Calculations on an O atom (bonded to 4 Zn; 3.86 Å from the defect) at an O vacancy (charge 0; the missing O was bonded to 1 In, 1 Ga and 2 Zn; nearest metals Ga at 1.4 Å, Zn at 1.6 Å, Zn at 1.7 Å, In at 2.7 Å and Zn at 3.3 Å) in amorphous In-Ga-Zn oxide (In:Ga:Zn = 5:1:6) with HSE06 on r2SCAN geometries (remark: such values missed their lab check; a learned potential made the glass; the sign means little, as η is near 1) yield an oxygen-17 quadrupolar coupling C_Q of 1.55 MHz. Calculations on the aqueous conversion of [Ce(C2H6O7P2)(OH)(H2O)5]⁺ (dodecahedral, singlet, ligand bound by 2 phosphoryl O, protonated at alcohol O and phosphoryl O ×2) to [Ce(C2H5O7P2)(H2O)7]⁺ (tricapped trigonal prismatic, singlet, ligand bound by 2 phosphoryl O, protonated at alcohol O and phosphoryl O) (balanced by liquid water; ligand, in any protonation state: 1-hydroxyethane-1,1-diphosphonate) with ωB97M-V/SMD//B3LYP-D4 with no outer waters (remark: not checked against measurements) yield a ΔG⦵ at 25 °C of 19.8 kJ mol⁻¹. With PBEsol + Kubo-Greenwood, we obtain for randomly distributed substitutional F on Si sites in nickel monosilicide in #62 (6.2 defects per 100 lattice sites, i.e. 12% of the Si sublattice, static lattice, directionally averaged) (remark: many defects may have changed form on relaxing; a cell changed shape, which a film might not allow) a residual electrical resistivity of 143 μΩ-cm and a residual resistivity per unit defect concentration of 23 μΩ cm per % of sites. Calculations on C on Si's site in beta-Si3N4 in P63/m (net spin 1 μB at charge -3 and 0 μB at charge -4) with HISS (remark: one charge is never the lowest (negative U); it has rearranged away from the named sites; the same atoms are lower as another defect; an unsure charge correction; such values missed their lab check) yield a photoluminescence linewidth at 0 K for recombination of a valence-band hole with the defect in charge state -4 of 0.65 eV. With HISS, we obtain for a V_O–N pair near the orthorhombic Hf0.5Zr0.5O2(100)/amorphous Al2O3 heterointerface (0.0 Å from interface 1 on the amorphous Al2O3 side) (remark: one site in one model; includes a wider rearrangement of the stack; the same calculation in HSE06 missed its lab check) an ε(+4/+2) − E_VBM (orthorhombic Hf0.5Zr0.5O2) of 2.19 eV. With r2SCAN+rVV10//rev-vdW-DF2, we obtain for Co(acac)3 adsorbed on Co/Si-terminated CoSi2(110) (acac: acetylacetonate) (remark: the same calculation in rev-vdW-DF2 missed its lab check) a ΔE_ads (negative for stable adsorption) of -2.53 eV and a formation energy relative to Co(s), CH4(g), H2O(g) and H2(g) of 15.15 eV. With PBEsol ΔSCF on r2SCAN+rVV10 geometries, we obtain for a Ti atom (bonded to 4 O, and to O of the surface) of intact adsorbed Ti(OiPr)4 on amorphous Al2O3 surface at a coverage of 7.2 OH per nm² (coverage = 0.45/nm2) (remark: not checked against measurements; one small patch, and a learned potential made the glass; the surface is metastable, as it has a lower form; a bond of the surface opens; less sure, as electrons probably drifted into a level that the hole pulls down; less sure for a transition metal in a compound) a core-level Ti 2p3/2 binding-energy shift (relative to Ti bonded to 4 O in gaseous Ti(OiPr)4) of 0.74 eV. With LAK on r2SCAN geometries, we obtain for an O atom (bonded to 2 In and 2 Ga; to 1 In and 2 Ga without the defect; 2.97 Å from the defect) at an O vacancy (charge 0; the missing O was bonded to 3 In and 1 Ga; nearest metals Ga at 1.6 Å, In at 2.0 Å, In at 2.3 Å, In at 2.7 Å and Ga at 3.4 Å) in In-Ga-O in the amorphous phase (In:Ga at. ratio 3:1) (remark: such values missed their lab check; a learned potential made the glass; it may ionize in a larger cell) an oxygen-17 quadrupolar coupling C_Q of 4.38 MHz.